Calculated properties

Y3IrPt2In3 (P-62m, hexagonal) by r²SCAN => wavelength of the reflectance dip 520 nm, R at the reflectance dip 43 %
ScAu2Zn2 (I4/mmm) by r²SCAN => wavelength of the reflectance dip 510 nm, R at the reflectance dip 53 %